First-principles data

(10$\bar{1}$0) NbCo$_2$ surface [P6$_3$/mmc], 4.1 Å film / PBEsol / electronic DOS in a window of about ±0.2 eV centered on the Fermi energy 1.288 states/eV per atom / spin polarisation of the electronic states near the Fermi level 2.95 % / largest on-site spin moment 0.930 μB
(110) Y$_2$IrNi surface [Fm$\bar{3}$m], 4.8 Å film / MACE-MPA-0 (machine-learned potential) / specific surface energy 0.9 J/m^2
Rh2Zn [I4/mmm], (001) surface, 21.9 Å film / PBEsol / specific surface energy 2.9 J/m^2
La$_8$PtPd$_5$ [I$\bar{4}$], neutral V$_{La}$ (next to 2 Pd and 1 Pt), 28-atom cell, from the pure elements / PBEsol / formation enthalpy 1.8 eV
(010) Cd$_2$Hg$_3$S$_3$Se$_2$ surface [Imm2], 8.5 Å film / r2SCAN+D3(BJ)-ATM / calculated minimum vertical band gap 1.145 eV
Cs$_2$AgCuO$_4$ [Amm2] / PBEsol (remark: doubtful) / conduction-band effective mass 2.94 m_e
Co$_8$Ge [I4/mmm], neutral C$_{i}$, 27-atom cell, Ge-rich / PBEsol / formation enthalpy 0.4 eV
Zn$_2$NBr [Pna2$_1$], C$_{N}$, 1 in 8 / r2SCAN+D4 / total magnetic moment per cell 1 μB / largest on-site spin moment 0.453 μB
(10$\bar{1}$0) Cd$_6$S$_2$Se$_3$Te surface [P31m], 19.3 Å film / PBEsol / CBM depth below vacuum 4.5 eV
HfZrMoZn [P4mm], (110) surface, 11.9 Å film / HSE12+SOC / workfunction 4.3 eV
B$_5$N$_4$As [I$\bar{4}$m2] / r2SCAN / average volume per atom 7 Å³ per atom
Rb3BAs2 [C2/c], (110) surface, 19.5 Å film / HISS / calculated minimum vertical band gap 1.986 eV
tetragonal perovskite SrRuO$_3$ [I4/mcm] / HSE06 / electronic DOS in a window of about ±0.4 eV centered on the Fermi energy 0.186 states/eV per atom / spin polarisation of the electronic states near the Fermi level -98.82 % / largest on-site spin moment 1.269 μB [lab value: SrRuO3 (perovskite, Pnma): ordered moment 1.4 μB (for Ru, neutron diffraction)]
Ta$_3$WSe$_8$ [Cm] / r2SCAN+D3(BJ) / average layer-to-layer distance 6.438 Å
Ti$_6$Ir$_7$Al$_{16}$ [Fm$\bar{3}$m], Mn$_{Ir}$ (site 1 of 2), 1 in 7 / vdW-DF-cx (remark: doubtful: it includes the strain energy of another functional's geometry) / energy of substitution 2.4 eV
KAuCl4 [P21/c] / HSE03 / calculated VBM–CBM gap 2.4 eV